DFT results

HSE06 gives interstitial oxygen adjacent to a germanium dopant on a zirconium site in monoclinic zirconium oxide (charge +1, spin 1/2, about C1 symmetry, nucleus: Zr with 8 O at 2.07 to 2.83 Å, 2.21 Å from the atom with the most spin) (remark: the isotropic part is numerically unsure by about 3 MHz; the isotropic part lacks core polarization) a ⁹¹Zr Fermi contact term A_iso of -0.65 MHz.

DD-PBE0 on HSE06 geometries gives a silver dopant on a hafnium site in HZO [Pc, monoclinic] (polar orthorhombic phase, Hf and Zr in alternate (001) planes, charge 0, spin 1/2, about C1 symmetry, nucleus: Zr with 7 O at 2.09 to 2.26 Å, 2.09 Å from the atom with the most spin) (remark: hardly checked against measurements for such a metal; the isotropic part is numerically unsure by about 3 MHz; the isotropic part lacks core polarization) a ⁹¹Zr Fermi contact term A_iso of 8.55 MHz.